Compound  Space group  Case  Theory  Result
monoclinic HfZrNi2Si2Ge2  Pm  2 + 2 superlattice  r2SCAN  density of states N(E) averaged over approximately E_F ± 0.4 eV 0.589 states/eV per atom
tetragonal VCuIn  P4/nmm  -  OFR2  density of states N(E) averaged over approximately E_F ± 0.4 eV 0.547 states/eV per atom
tetragonal Ni2Pd2GeSi  P4/mmm  2 + 2 superlattice  mTASK  density of states N(E) averaged over approximately E_F ± 0.4 eV 0.430 states/eV per atom
AlInSe2  P4/mmm  1 + 1 superlattice  LDA  density of states N(E) averaged over approximately E_F ± 0.4 eV 0.430 states/eV per atom
tetragonal BaNiRuGe2  I-4m2  -  TM  density of states N(E) averaged over approximately E_F ± 0.4 eV 0.399 states/eV per atom
monoclinic Li2TiCrSe4  P2/m  -  MN15-L  density of states N(E) averaged over approximately E_F ± 0.4 eV 0.308 states/eV per atom; near-E_F spin polarization 100 %; largest local magnetic moment (spin contribution) 3.631 μ_B
orthorhombic TaTiCo2Pt2Al2  Pmm2  1 + 1 superlattice  v2-sregTM  density of states N(E) averaged over approximately E_F ± 0.4 eV 0.754 states/eV per atom
tetragonal SrRhO  P4_2/mmc  -  LAK  density of states N(E) averaged over approximately E_F ± 0.4 eV 0.667 states/eV per atom